Simulation summary

| Compound | Space group | Case | Functional | Remark | Result |
|---|---|---|---|---|---|
| Al₆As₅N | P31m, #157 | - | PET-OMAD-S (machine-learned potential) | - | heat of formation -0.5 eV/atom |
| CuPdZrMg | F4̄3m, #216 | - | GGA-PBEsol | - | D(E) averaged from about 0.4 eV below to about 0.4 eV above E_F 0.659 states/eV per atom |
| NiVLaP₂ | I4̄m2, #119 | neutral vacancy on the P sublattice, pure-element reservoirs, 25-atom supercell | GGA-PBEsol | - | formation energy E_f 3.6 eV |
| CuAuBa₂ | Amm2, #38 | - | PET-OMat-S (machine-learned potential) | - | G_Hill 12.13 GPa; modulus of elasticity (Hill average) 31.03 GPa; Poisson's ratio from the Hill-averaged bulk and shear moduli 0.279; polycrystalline longitudinal sound velocity 2.457 km s⁻¹; aggregate shear-wave velocity V_S 1.359 km s⁻¹; elastic-constant Debye temperature T_D 139.4 K |
| orthorhombic CoLa₂O₄ | - | N-for-O substitution (6-fold site), substituted fraction x = 1/16 | HSE | doubtful | total magnetic moment per cell 9 μB |
| CrHf₂N₃(001) surface | I4/mmm, #139 | 19.7 Å thick film | GGA-PBEsol | - | E_vac − E_F 2.4 eV |
| Ti3Ta2NbGe4 | Amm2 | - | AM05 | doubtful: it includes the strain energy of another functional's geometry | heat of formation -0.6 eV/atom |
| Al₃Ru₄Mo(100) surface | I4/mmm, #139 | 4.2 Å thick film | HISS | doubtful: it includes the strain energy of another functional's geometry | surface energy per unit area 2.9 J/m^2 |